DFT results

Crystal, Symmetry, System, Method, Result
Ba2H2Se, P-3m1, at 8 GPa, r2SCAN meta-GGA, static dielectric constant ε0 8.7
PdPtTi4, P4/mmm, -, AM05, minimum optical phonon frequency ω_min at the Γ point (imaginary modes negative) 94.07 cm⁻¹